Calculated properties

Zn₃Pd₂Y₃ in P-62m by r2SCAN → K_0 77 GPa
ScTiRh in P4/nmm by r2SCAN → K_0 123 GPa